Relaxed structures from a DFT study of an O vacancy near the interface of HfO2 on Ge(001)

They can include metastable forms and reference structures, such as a clean host or a free molecule. Learned potentials proposed many of the starting structures, and made any amorphous part.

A periodic cell (Ge88H4Hf37O85), relaxed in r2SCAN:
214
Lattice="11.3521 0 0 0 11.3521 0 -0.0988 -0.4446 27.7928" pbc="T T T"
Ge 11.072 8.845 0.413
Ge 0.407 2.499 0.479
Ge 8.183 5.539 0.523
Ge 5.877 7.968 0.49
Ge 2.709 0.073 0.582
Ge 8.738 0.041 0.662
Ge 5.153 3.262 0.666
Ge 3.345 5.038 0.673
Ge 9.84 7.064 1.656
Ge 7.088 9.823 1.702
Ge 4.235 1.399 1.933
Ge 1.32 9.933 1.931
Ge 10.108 1.446 2.038
Ge 1.497 4.126 1.955
Ge 4.233 6.926 1.96
Ge 6.966 4.128 2.05
Ge 11.308 5.644 3.148
Ge 8.499 8.448 3.23
Ge 5.684 11.244 3.204
Ge 2.785 8.447 3.254
Ge 2.809 2.701 3.448
Ge 8.527 2.78 3.359
Ge 5.668 5.629 3.47
Ge 0.024 11.294 3.475
Ge 7.101 1.284 4.691
Ge 9.935 4.264 4.713
Ge 1.373 7.006 4.66
Ge 9.89 9.834 4.738
Ge 4.244 9.868 4.68
Ge 4.236 4.161 4.801
Ge 7.109 7.086 4.767
Ge 1.425 1.34 4.89
Ge 8.492 -0.091 6.149
Ge 5.695 2.725 6.134
Ge 2.79 5.609 6.125
Ge -0.022 8.414 6.118
Ge 2.871 -0.1 6.207
Ge 11.326 2.817 6.183
Ge 8.521 5.659 6.168
Ge 5.656 8.478 6.154
Ge 7.093 4.182 7.541
Ge 4.208 7.03 7.54
Ge 4.296 1.342 7.601
Ge 9.893 1.359 7.566
Ge 1.414 4.222 7.594
Ge 9.937 7.05 7.606
Ge 1.397 9.819 7.556
Ge 7.091 9.876 7.587
Ge 5.633 5.593 8.939
Ge -0.025 -0.09 8.951
Ge 5.704 -0.072 9.017
Ge 2.854 2.785 8.979
Ge 8.505 2.801 8.992
Ge -0.002 5.628 9.008
Ge 2.793 8.412 8.993
Ge 8.525 8.489 9.017
Ge 1.408 1.337 10.325
Ge 7.059 7.025 10.329
Ge 7.115 1.37 10.419
Ge 4.24 4.215 10.444
Ge 9.966 4.191 10.411
Ge 4.238 9.842 10.352
Ge 1.365 7.041 10.47
Ge 9.945 9.899 10.488
Ge 2.807 -0.09 11.719
Ge 8.523 5.673 11.736
Ge 0.018 2.699 11.794
Ge 5.685 2.769 11.828
Ge 5.613 8.392 11.754
Ge 8.592 0.067 11.891
Ge 2.742 5.583 11.874
Ge 0.024 8.495 11.959
Ge 7.04 9.931 13.047
Ge 4.145 1.366 13.15
Ge 7.287 4.101 13.144
Ge 4.158 7.01 13.247
Ge 1.316 4.149 13.292
Ge 9.904 7.014 13.315
Ge 1.417 10.041 13.322
Ge 10.133 1.315 13.422
Ge 5.873 5.656 14.288
Ge 5.471 -0.189 14.426
Ge 10.803 5.108 14.527
Ge 8.184 8.369 14.498
Ge 9.143 3.262 14.588
Ge 3.084 8.775 14.614
Ge 2.613 2.549 14.668
O 6.767 7.228 14.704
Ge 0.199 0.004 15.106
O 4.341 9.992 15.238
O 1.508 1.357 15.549
H 6.275 0.463 15.571
H 11.251 5.408 15.946
O 5.819 5.228 16.017
O 3.54 2.89 16.105
O 2.523 8.456 16.248
O 8.012 8.831 16.225
O 8.725 3.021 16.314
O 2.95 5.65 16.36
O 8.447 5.954 16.704
Hf 6.578 7.119 16.842
O 11.239 7.947 17.096
O 4.945 8.066 17.195
O 4.262 0.528 17.296
O 7.964 0.559 17.534
O 5.763 3.06 17.49
Hf 7.506 4.188 17.461
Hf 3.983 4.43 17.527
Hf 1.791 6.874 17.451
Hf 3.988 9.796 17.534
O 2.008 10.655 17.539
Hf 2.385 1.352 17.648
Hf 6.11 1.131 17.939
O 0.204 5.681 17.991
O 10.019 10.893 17.952
O 2.197 3.356 18.102
Hf 0.288 9.66 18.107
Hf 8.172 9.864 18.074
O 6.068 10.274 18.201
Hf 9.763 6.806 18.291
O 5.824 5.64 18.366
Hf 9.697 1.542 18.481
O 7.634 7.724 18.514
O 0.501 1.265 18.556
O 2.805 5.706 18.892
O 8.009 2.751 18.983
O 10.423 3.453 18.978
O 8.314 5.272 18.984
O 1.812 8.308 18.961
O 9.814 8.744 19.076
Hf 0.866 4.242 19.287
O 3.929 9.862 19.559
O 2.865 1.118 19.721
O 5.71 0.981 19.843
O 4.223 3.76 19.855
Hf 6.774 6.433 19.932
O 7.826 10.322 20.045
O 0.37 10.24 20.08
O 10.184 6.166 20.233
O 10 1.158 20.461
Hf 9.011 4 20.47
O 6.008 8.183 20.51
Hf 5.76 10.245 20.506
Hf 1 0.848 20.597
O 1.22 2.844 20.826
Hf 2.447 9.054 20.796
Hf 4.397 2.085 20.884
Hf 3.389 5.416 20.85
O 1.217 5.417 21
Hf 9.62 10.252 20.977
O 7.816 5.404 21.349
O 3.344 7.341 21.372
O 5.356 5.788 21.458
O 10.431 3.796 21.887
O 2.019 10.809 21.93
O 8.038 2.961 22.049
Hf 10.976 6.739 21.974
O 9.527 8.524 21.974
O 4.205 9.537 22.012
O 0.882 8.325 22.135
O 5.452 0.298 22.196
O 10.895 -0.136 22.377
O 8.386 0.067 22.388
Hf 5.197 7.752 22.412
O 3.202 1.719 22.464
O 5.324 3.131 22.486
O 3.021 4.35 22.512
Hf 0.992 3.854 22.631
Hf 9.661 1.775 22.74
Hf 6.767 4.456 22.785
O 6.779 9.168 22.762
Hf 3.664 -0.144 23.265
O 0.343 2.027 23.42
O 9.538 6.398 23.392
O 6.768 6.653 23.398
O 0.644 5.69 23.513
Hf 0.595 9.883 23.469
Hf 6.821 -0.217 23.726
Hf 8.378 8.165 23.718
Hf 3.848 3.178 23.972
O 4.599 7.473 24.319
O 2.445 9.866 24.269
O 9.54 3.387 24.419
O 10.34 9.048 24.459
O 9.288 0.969 24.621
O 5.001 10.403 24.6
O 6.715 1.601 24.722
O 1.877 3.674 24.666
O 7.367 4.499 24.75
O 4.868 4.706 24.773
O 3.125 1.379 24.909
O 7.973 9.869 24.932
O 0.299 -0.157 25.149
Hf 9.371 5.341 25.101
Hf 1.148 1.704 25.257
Hf 6.06 6.274 25.306
Hf 1.463 5.721 25.439
O 8.118 6.968 25.496
Hf 3.682 8.872 25.546
Hf 8.237 2.43 25.628
Hf 9.715 10.626 25.608
O 2.176 7.529 25.653
O 11.017 5.721 26.161
O 11.188 2.479 26.641
O 5.222 7.802 26.643
O 2.62 4.97 26.907
H 0.272 8.052 26.877
O 8.498 0.603 26.985
H 5.534 2.438 27.043
O 8.635 4.112 26.955
O 3.373 9.963 27.208
O 1.577 0.905 27.569
O 6.679 6.044 27.606
O 9.853 9.791 27.594

A periodic cell (Ge88H4Hf37O85, charge +1, net moment 1 μB), relaxed in r2SCAN:
214
Lattice="11.3521 0 0 0 11.3521 0 -0.0988 -0.4446 27.7928" pbc="T T T"
Ge 11.072 8.846 0.421
Ge 0.407 2.503 0.489
Ge 8.183 5.54 0.532
Ge 5.875 7.966 0.495
Ge 2.71 0.073 0.588
Ge 8.735 0.041 0.672
Ge 5.155 3.264 0.672
Ge 3.349 5.04 0.674
Ge 9.84 7.065 1.663
Ge 7.086 9.822 1.708
Ge 4.237 1.399 1.936
Ge 1.32 9.933 1.939
Ge 10.107 1.445 2.046
Ge 1.5 4.131 1.959
Ge 4.233 6.925 1.967
Ge 6.967 4.129 2.058
Ge 11.309 5.645 3.153
Ge 8.498 8.448 3.235
Ge 5.683 11.244 3.208
Ge 2.785 8.447 3.258
Ge 2.811 2.704 3.45
Ge 8.527 2.78 3.364
Ge 5.667 5.629 3.477
Ge 0.025 11.295 3.482
Ge 7.1 1.283 4.695
Ge 9.936 4.264 4.716
Ge 1.373 7.005 4.664
Ge 9.888 9.833 4.744
Ge 4.244 9.868 4.683
Ge 4.236 4.161 4.808
Ge 7.109 7.086 4.772
Ge 1.427 1.344 4.892
Ge 5.696 2.724 6.137
Ge 2.79 5.609 6.13
Ge -0.021 8.414 6.12
Ge 2.87 -0.098 6.206
Ge 8.491 -0.091 6.153
Ge 11.326 2.818 6.185
Ge 8.52 5.657 6.169
Ge 5.654 8.478 6.156
Ge 7.093 4.182 7.543
Ge 4.209 7.03 7.544
Ge 4.295 1.341 7.602
Ge 9.894 1.358 7.565
Ge 1.414 4.222 7.599
Ge 9.936 7.047 7.606
Ge 1.397 9.822 7.555
Ge 7.087 9.874 7.59
Ge 5.633 5.591 8.941
Ge -0.026 -0.091 8.95
Ge 5.701 -0.071 9.019
Ge 2.858 2.786 8.982
Ge 8.508 2.799 8.991
Ge -0.005 5.626 9.01
Ge 2.789 8.416 8.99
Ge 8.521 8.482 9.015
Ge 1.405 1.337 10.323
Ge 7.061 7.018 10.332
Ge 7.112 1.375 10.415
Ge 4.243 4.214 10.447
Ge 9.957 4.194 10.415
Ge 4.237 9.836 10.354
Ge 1.363 7.045 10.465
Ge 9.943 9.895 10.479
Ge 2.823 -0.065 11.716
Ge 8.517 5.668 11.748
Ge 0.043 2.723 11.792
Ge 5.693 2.77 11.833
Ge 5.617 8.388 11.751
Ge 8.567 0.038 11.877
Ge 2.74 5.589 11.862
Ge -0.008 8.473 11.955
Ge 7.029 9.92 13.062
Ge 4.164 1.367 13.162
Ge 7.276 4.106 13.164
Ge 4.173 6.992 13.23
Ge 1.323 4.175 13.302
Ge 9.891 7.003 13.335
Ge 1.49 9.944 13.283
Ge 10.041 1.391 13.376
Ge 5.859 5.648 14.312
Ge 5.472 -0.199 14.448
Ge 8.166 8.352 14.506
Ge 9.129 3.307 14.629
Ge 10.817 5.12 14.557
Ge 3.132 8.724 14.634
Ge 2.642 2.585 14.653
O 6.75 7.218 14.721
Ge 0.282 0.123 14.827
O 4.349 9.971 15.249
O 1.481 1.379 15.479
H 6.282 0.45 15.588
O 5.787 5.224 16.035
H 11.258 5.405 15.981
O 3.534 2.861 16.116
O 2.517 8.428 16.238
O 7.999 8.815 16.228
O 8.741 2.995 16.343
O 2.936 5.626 16.363
O 8.434 5.93 16.711
Hf 6.573 7.109 16.867
O 11.245 7.935 17.124
O 4.926 8.04 17.215
O 4.254 0.501 17.301
O 5.759 3.045 17.492
Hf 7.503 4.177 17.493
Hf 3.983 4.419 17.538
Hf 1.794 6.858 17.464
O 1.976 10.655 17.467
O 7.968 0.555 17.574
Hf 3.968 9.769 17.558
Hf 2.389 1.336 17.665
O 10.083 10.9 17.667
Hf 6.099 1.111 17.947
O 0.2 5.668 18.006
Hf 8.195 9.875 18.046
O 2.19 3.347 18.095
Hf 0.282 9.66 18.121
O 6.072 10.256 18.182
Hf 9.76 6.821 18.305
Hf 9.717 1.529 18.425
O 5.851 5.622 18.385
O 0.5 1.252 18.544
O 7.652 7.712 18.523
O 2.812 5.697 18.895
O 1.88 8.327 18.936
O 8.004 2.736 18.983
O 10.416 3.434 18.984
O 8.338 5.258 19.006
O 9.798 8.82 19.043
Hf 0.86 4.219 19.289
O 3.939 9.883 19.573
O 2.853 1.107 19.704
O 5.699 0.97 19.845
O 4.216 3.751 19.846
Hf 6.796 6.423 19.955
O 7.826 10.336 20.027
O 0.36 10.227 20.075
O 10.186 6.266 20.232
O 9.983 1.095 20.387
Hf 8.984 3.942 20.479
O 6.018 8.174 20.515
Hf 5.774 10.239 20.515
Hf 0.975 0.833 20.596
O 1.211 2.823 20.832
Hf 2.462 9.049 20.805
Hf 4.39 2.079 20.883
Hf 3.391 5.409 20.851
O 1.203 5.404 20.994
Hf 9.583 10.278 21.014
O 7.826 5.371 21.367
O 3.346 7.332 21.379
O 5.362 5.779 21.462
O 10.422 3.752 21.879
O 2.022 10.809 21.922
Hf 10.98 6.763 21.985
O 9.532 8.533 21.987
O 4.206 9.528 22.021
O 8.025 2.93 22.066
O 0.892 8.339 22.144
O 5.46 0.289 22.202
O 10.915 -0.084 22.361
O 8.398 0.059 22.405
Hf 5.201 7.745 22.419
O 3.202 1.71 22.464
O 5.323 3.119 22.47
O 3.016 4.331 22.498
Hf 0.991 3.852 22.635
Hf 9.666 1.789 22.784
Hf 6.755 4.447 22.805
O 6.783 9.171 22.763
Hf 3.668 -0.147 23.267
O 9.544 6.404 23.402
O 6.776 6.654 23.4
O 0.342 2.048 23.459
O 0.644 5.682 23.514
Hf 0.6 9.909 23.466
Hf 6.813 -0.219 23.747
Hf 8.381 8.168 23.726
Hf 3.852 3.168 23.965
O 4.604 7.475 24.325
O 2.443 9.87 24.272
O 9.53 3.381 24.424
O 10.345 9.066 24.455
O 9.277 0.97 24.641
O 5.004 10.403 24.606
O 6.705 1.606 24.731
O 1.897 3.679 24.671
O 4.896 4.708 24.718
O 7.373 4.499 24.769
O 3.137 1.377 24.911
O 7.973 9.867 24.944
Hf 9.374 5.342 25.107
O 0.298 -0.145 25.152
Hf 1.163 1.71 25.279
Hf 6.068 6.276 25.309
Hf 1.468 5.719 25.441
O 8.122 6.969 25.503
Hf 8.224 2.434 25.646
Hf 3.677 8.867 25.553
Hf 9.718 10.626 25.62
O 2.174 7.529 25.652
O 11.022 5.715 26.166
O 5.219 7.8 26.649
O 11.197 2.491 26.652
O 2.647 4.977 26.901
H 0.27 8.052 26.883
O 8.491 0.604 26.998
H 5.537 2.443 27.047
O 8.639 4.111 26.968
O 3.368 9.962 27.211
O 1.577 0.907 27.578
O 6.68 6.043 27.611
O 9.854 9.792 27.603

A periodic cell (Ge88H4Hf37O85), relaxed in r2SCAN:
214
Lattice="11.3521 0 0 0 11.3521 0 -0.0988 -0.4446 27.7928" pbc="T T T"
Ge 11.083 8.857 0.416
Ge 0.408 2.501 0.484
Ge 8.197 5.536 0.524
Ge 5.888 7.965 0.497
Ge 2.715 0.072 0.583
Ge 8.735 0.045 0.683
Ge 5.172 3.281 0.664
Ge 3.353 5.042 0.677
Ge 9.856 7.073 1.644
Ge 7.092 9.831 1.704
Ge 4.249 1.413 1.914
Ge 1.323 9.952 1.939
Ge 10.113 1.462 2.042
Ge 1.505 4.136 1.951
Ge 4.236 6.942 1.958
Ge 6.979 4.145 2.058
Ge 11.328 5.669 3.139
Ge 2.8 8.475 3.249
Ge 8.52 8.467 3.218
Ge 5.699 11.27 3.195
Ge 2.833 2.723 3.433
Ge 8.544 2.806 3.359
Ge 0.04 -0.025 3.478
Ge 5.683 5.656 3.464
Ge 7.117 1.315 4.681
Ge 9.956 4.299 4.701
Ge 1.39 7.037 4.65
Ge 4.26 9.903 4.669
Ge 9.903 9.866 4.723
Ge 4.251 4.19 4.786
Ge 7.127 7.118 4.754
Ge 1.451 1.379 4.879
Ge 8.518 -0.048 6.134
Ge 5.716 2.767 6.117
Ge 2.818 5.648 6.109
Ge 8.547 5.701 6.149
Ge 0.005 8.465 6.097
Ge 5.682 8.521 6.135
Ge 2.898 -0.053 6.192
Ge 0.009 2.868 6.164
Ge 9.936 1.405 7.534
Ge 7.114 4.231 7.514
Ge 4.235 7.079 7.518
Ge 1.421 9.878 7.534
Ge 4.323 1.391 7.586
Ge 1.444 4.276 7.582
Ge 9.96 7.11 7.576
Ge 7.113 9.926 7.564
Ge 0.013 -0.029 8.939
Ge 8.551 2.857 8.938
Ge 5.666 5.653 8.915
Ge 5.741 -0.017 8.995
Ge 2.884 2.835 8.964
Ge 0.044 5.723 8.972
Ge 2.829 8.483 8.959
Ge 8.552 8.549 8.99
Ge 1.443 1.394 10.324
Ge 9.989 4.292 10.329
Ge 7.083 7.102 10.305
Ge 4.272 9.902 10.332
Ge 7.182 1.423 10.364
Ge 4.271 4.279 10.409
Ge 1.399 7.15 10.444
Ge 9.975 9.956 10.464
Ge 2.872 -0.027 11.72
Ge 0.048 2.846 11.705
Ge 5.765 2.832 11.739
Ge 8.571 5.767 11.683
Ge 5.652 8.469 11.749
Ge 2.78 5.69 11.812
Ge 8.613 0.102 11.869
Ge 0.044 8.584 11.963
Ge 7.329 4.184 13.045
Ge 4.274 1.454 13.085
Ge 7.067 9.991 13.084
Ge 1.372 4.271 13.212
Ge 4.203 7.065 13.223
Ge 10.106 1.504 13.309
Ge 9.937 7.078 13.305
Ge 1.503 10.071 13.356
Ge 5.917 5.684 14.24
Ge 2.591 2.542 14.434
Ge 5.471 -0.142 14.456
Ge 0.784 0.817 14.525
Ge 9.123 3.382 14.543
Ge 10.858 5.171 14.502
Ge 8.207 8.4 14.51
O 6.798 7.253 14.677
Ge 3.118 8.764 14.664
O 4.304 10.059 15.25
H 6.249 0.494 15.624
O 5.89 5.206 15.946
H -0.049 5.464 15.921
O 3.128 2.651 16.111
O 8.573 3.049 16.192
O 8.024 8.812 16.242
O 0.655 1.041 16.253
O 2.535 8.379 16.265
O 2.924 5.543 16.421
O 8.46 5.94 16.712
Hf 6.579 7.088 16.822
O 11.24 7.916 17.145
O 4.981 8.094 17.124
O 4.207 0.524 17.388
O 5.644 3.023 17.432
Hf 7.42 4.163 17.43
Hf 1.763 6.825 17.487
O 7.949 0.509 17.577
Hf 3.842 4.27 17.597
Hf 4.011 9.802 17.585
Hf 2.203 1.244 17.652
O 2.02 10.513 17.66
O 10.023 10.816 17.886
Hf 6.093 1.12 17.995
O 0.174 5.616 17.979
Hf 8.162 9.819 18.098
O 2.127 3.251 18.231
Hf 0.269 9.604 18.225
O 6.049 10.265 18.241
O 5.783 5.598 18.332
Hf 9.735 6.752 18.293
Hf 9.701 1.443 18.518
O 7.6 7.679 18.52
O 0.462 1.13 18.796
O 7.931 2.696 18.917
O 2.746 5.615 18.938
O 10.38 3.366 18.974
O 8.27 5.211 18.971
O 1.75 8.186 19.058
O 9.777 8.692 19.113
Hf 0.789 4.219 19.35
O 3.924 9.753 19.605
O 2.837 1.017 19.833
O 5.702 0.939 19.897
O 4.204 3.69 19.888
Hf 6.728 6.372 19.917
O 7.802 10.261 20.072
O 10.166 6.075 20.226
O 0.313 10.171 20.189
O 9.866 1.104 20.513
Hf 8.947 3.918 20.453
O 5.988 8.121 20.537
Hf 5.745 10.189 20.548
Hf 1.018 0.809 20.738
Hf 4.344 2.004 20.918
O 1.207 2.821 20.875
Hf 3.354 5.338 20.892
Hf 2.423 8.972 20.852
Hf 9.583 10.195 21.032
O 1.173 5.382 21.059
O 7.772 5.336 21.336
O 3.319 7.264 21.415
O 5.324 5.721 21.466
O 10.379 3.73 21.869
Hf 10.925 6.682 21.986
O 9.495 8.454 22.002
O 1.984 10.71 22.015
O 7.981 2.898 22.052
O 4.175 9.468 22.064
O 5.406 0.239 22.237
O 0.856 8.243 22.2
O 10.843 -0.199 22.44
O 8.334 -0.004 22.434
Hf 5.173 7.683 22.433
O 3.146 1.652 22.512
O 5.269 3.082 22.53
O 2.969 4.305 22.565
Hf 9.611 1.715 22.741
Hf 0.934 3.81 22.67
Hf 6.731 4.398 22.789
O 6.745 9.11 22.793
Hf 3.627 -0.206 23.313
O 0.31 1.961 23.414
O 9.477 6.339 23.392
O 6.731 6.582 23.416
Hf 0.564 9.813 23.515
O 0.557 5.633 23.56
Hf 8.343 8.113 23.747
Hf 6.778 -0.27 23.769
Hf 3.807 3.128 24.015
O 4.568 7.412 24.345
O 2.405 9.821 24.341
O 9.521 3.346 24.422
O 10.289 8.994 24.495
O 9.244 0.933 24.637
O 4.966 10.343 24.645
O 6.673 1.553 24.749
O 1.821 3.622 24.698
O 7.339 4.434 24.759
O 4.827 4.646 24.837
O 3.09 1.333 24.955
O 7.925 9.817 24.974
Hf 9.355 5.293 25.107
O 0.257 -0.207 25.183
Hf 1.11 1.653 25.271
Hf 6.029 6.215 25.325
Hf 1.418 5.678 25.466
O 8.09 6.91 25.509
Hf 8.198 2.405 25.632
Hf 3.659 8.816 25.578
Hf 9.669 10.592 25.623
O 2.141 7.48 25.68
O 10.978 5.695 26.204
O 11.167 2.459 26.65
O 5.218 7.77 26.654
O 2.601 4.935 26.915
H 0.29 8.074 26.88
O 8.47 0.59 27.003
H 5.558 2.467 27.04
O 8.619 4.088 26.961
O 3.37 9.919 27.242
O 1.571 0.898 27.573
O 6.678 6.03 27.63
O 9.844 9.788 27.616

A periodic cell (Ge88H4Hf37O85), relaxed in r2SCAN:
214
Lattice="11.3521 0 0 0 11.3521 0 -0.0988 -0.4446 27.7928" pbc="T T T"
Ge 11.056 8.823 0.422
Ge 0.386 2.485 0.475
Ge 8.165 5.521 0.533
Ge 5.862 7.95 0.503
Ge 2.69 0.061 0.587
Ge 8.722 0.023 0.673
Ge 5.131 3.244 0.662
Ge 3.324 5.017 0.676
Ge 9.82 7.047 1.663
Ge 7.067 9.81 1.707
Ge 4.214 1.385 1.934
Ge 1.302 9.915 1.933
Ge 10.086 1.436 2.042
Ge 1.472 4.111 1.954
Ge 4.209 6.907 1.96
Ge 6.941 4.108 2.051
Ge 11.286 5.628 3.152
Ge 8.477 8.434 3.231
Ge 5.661 11.231 3.207
Ge 2.763 8.428 3.257
Ge 2.783 2.685 3.443
Ge 8.501 2.765 3.364
Ge 5.642 5.609 3.47
Ge 0.002 11.279 3.471
Ge 7.073 1.27 4.697
Ge 9.91 4.251 4.713
Ge 1.349 6.989 4.665
Ge 9.868 9.823 4.733
Ge 4.22 9.854 4.678
Ge 4.204 4.143 4.797
Ge 7.083 7.071 4.761
Ge 1.399 1.326 4.883
Ge 5.655 2.708 6.135
Ge 2.762 5.583 6.129
Ge 11.306 8.407 6.114
Ge 5.632 8.462 6.148
Ge 8.475 11.249 6.146
Ge 11.305 2.802 6.175
Ge 8.494 5.648 6.162
Ge 2.842 11.241 6.197
Ge 7.058 4.172 7.525
Ge 4.182 7.013 7.529
Ge 4.25 1.328 7.604
Ge 9.876 1.349 7.559
Ge 1.387 4.194 7.601
Ge 9.911 7.042 7.597
Ge 1.371 9.816 7.551
Ge 7.069 9.863 7.575
Ge 5.603 5.579 8.931
Ge 5.678 -0.087 8.992
Ge 11.312 -0.091 8.955
Ge 2.812 2.756 9.01
Ge 8.48 2.8 8.961
Ge -0.029 5.622 8.99
Ge 2.773 8.404 8.97
Ge 8.497 8.477 9.013
Ge 7.027 7.013 10.321
Ge 4.228 9.818 10.331
Ge 1.37 1.308 10.385
Ge 7.084 1.37 10.37
Ge 4.217 4.206 10.443
Ge 9.925 4.197 10.384
Ge 1.345 7.038 10.44
Ge 9.919 9.894 10.477
Ge 2.804 -0.146 11.738
Ge 8.484 5.663 11.717
Ge 5.583 8.368 11.746
Ge 8.522 0.049 11.849
Ge 5.676 2.749 11.804
Ge 11.293 2.699 11.809
Ge 2.71 5.59 11.855
Ge -0.016 8.462 11.934
Ge 6.997 9.919 13.034
Ge 4.13 1.378 13.131
Ge 7.249 4.097 13.141
Ge 1.296 4.153 13.263
Ge 4.153 6.971 13.259
Ge 9.866 7.002 13.296
Ge 1.445 9.882 13.346
Ge 9.949 1.346 13.441
Ge 0.916 0.811 14.08
Ge 5.871 5.648 14.315
Ge 5.453 -0.177 14.417
Ge 10.808 5.128 14.518
Ge 8.176 8.385 14.48
Ge 9.099 3.327 14.6
Ge 2.777 2.746 14.653
O 6.777 7.226 14.711
Ge 3.123 8.707 14.666
O 4.325 10 15.239
H 6.269 0.449 15.574
O 1.697 1.551 15.678
O 3.93 3.259 15.818
H 11.247 5.435 15.938
O 5.876 5.268 16.06
O 8.017 8.854 16.217
O 8.724 3.042 16.326
O 2.55 8.463 16.304
O 2.969 5.74 16.368
O 8.491 5.981 16.725
Hf 6.628 7.149 16.849
O 11.242 7.945 17.139
O 4.981 8.082 17.188
O 4.24 0.559 17.3
Hf 7.536 4.205 17.488
Hf 4.062 4.491 17.463
Hf 1.788 6.877 17.495
Hf 4.01 9.794 17.52
O 1.981 10.613 17.547
O 7.98 0.593 17.615
O 5.811 3.079 17.553
Hf 2.341 1.259 17.781
O 10.094 10.927 17.752
Hf 6.097 1.139 17.944
O 2.318 3.311 17.956
O 0.217 5.659 18.025
Hf 8.211 9.903 18.056
Hf 0.276 9.654 18.171
O 6.079 10.289 18.18
Hf 9.779 6.822 18.306
O 5.846 5.668 18.393
Hf 9.728 1.554 18.509
O 7.672 7.752 18.527
O 0.505 1.283 18.655
O 2.803 5.661 18.895
O 8.069 2.785 19.017
O 10.475 3.46 18.988
O 8.343 5.297 18.997
O 1.802 8.288 19.02
O 9.814 8.821 19.092
Hf 0.977 4.174 19.219
O 3.94 9.843 19.549
O 5.703 0.984 19.846
O 2.856 1.061 19.815
O 4.214 3.74 19.907
Hf 6.804 6.456 19.946
O 7.831 10.345 20.036
O 0.357 10.27 20.116
O 10.175 6.231 20.25
O 10.007 1.148 20.496
Hf 9.052 4.027 20.472
O 6.026 8.199 20.524
Hf 5.762 10.253 20.497
Hf 0.971 0.841 20.742
O 1.257 2.85 20.813
Hf 2.466 9.05 20.821
Hf 4.402 2.073 20.927
Hf 3.4 5.407 20.86
O 1.222 5.382 20.967
Hf 9.595 10.244 21.026
O 7.841 5.417 21.358
O 3.358 7.339 21.383
O 5.376 5.791 21.46
O 10.442 3.8 21.91
O 8.048 2.97 22.04
Hf 10.984 6.737 21.987
O 9.522 8.513 22.005
O 4.217 9.543 22.019
O 2.014 10.792 21.984
O 0.89 8.319 22.144
O 5.451 0.299 22.21
O 10.89 -0.163 22.41
O 8.379 0.068 22.407
Hf 5.208 7.75 22.424
O 3.19 1.718 22.499
O 5.326 3.128 22.537
O 3.04 4.371 22.541
Hf 1.01 3.861 22.613
Hf 9.646 1.789 22.761
Hf 6.783 4.456 22.776
O 6.789 9.155 22.792
Hf 3.667 -0.148 23.295
O 0.363 2 23.365
O 9.549 6.383 23.415
O 6.766 6.641 23.415
O 0.675 5.697 23.5
Hf 0.6 9.856 23.499
Hf 6.816 -0.237 23.746
Hf 8.38 8.145 23.75
Hf 3.841 3.184 24.009
O 4.595 7.462 24.325
O 2.453 9.85 24.291
O 9.529 3.365 24.422
O 10.345 9.024 24.491
O 9.31 0.956 24.637
O 5.004 10.396 24.619
O 6.728 1.576 24.744
O 1.85 3.661 24.661
O 7.348 4.488 24.745
O 3.113 1.376 24.939
O 4.827 4.699 24.863
O 7.979 9.859 24.952
Hf 9.352 5.323 25.116
O 0.305 -0.172 25.158
Hf 1.132 1.697 25.245
Hf 6.046 6.257 25.322
Hf 1.457 5.71 25.439
O 8.115 6.951 25.517
Hf 3.677 8.851 25.567
Hf 9.722 10.611 25.626
Hf 8.245 2.397 25.655
O 2.172 7.516 25.672
O 11.008 5.701 26.152
O 11.164 2.454 26.632
O 5.217 7.79 26.653
O 2.581 4.939 26.915
H 0.243 8.029 26.881
O 8.494 0.589 26.994
H 5.513 2.418 27.04
O 8.62 4.096 26.96
O 3.364 9.95 27.218
O 1.556 0.891 27.571
O 6.664 6.027 27.614
O 9.843 9.776 27.608
